[PBEsol] TiTaAl6 (space group P4/mmm), neutral Al vacancy (next to 8 Al and 4 Ti), 32-atom cell, from the pure elements: defect formation energy = 2.4 eV
[PBE] HfTeS2, Bi substituting for Te in a sheet, 25% Bi: height between the outermost atoms = 6.965 Å, mean distance from the doped site to its 4 nearest neighbours = 2.971 Å, change in area per atom = -1.759 %